Computed values

Ni2CuAl in Pmmm
functional: HSE06
remark: without LO-TO splitting
highest-frequency Γ mode without LO–TO splitting: 327 cm-1

cadmium metastannate (CdSnO3) in R3c, No. 161
functional: PBEsol
remark: without LO-TO splitting
highest-frequency Γ mode without LO–TO splitting: 676 cm-1